r²SCAN+rVV10 gives monoclinic SnCs2Se2S (space group C2/m, No. 12) a cesium 5p occupation number per atom of 6.0, a Cs 5p-band center vs. VBM (occupied states) of -7.55 eV, a tin 5s occupation number per atom of 1.2, a Sn 5s-band center vs. VBM (occupied states) of -7.62 eV, a tin 5p occupation number per atom of 2.1 and a selenium 4p occupation number per atom of 4.9.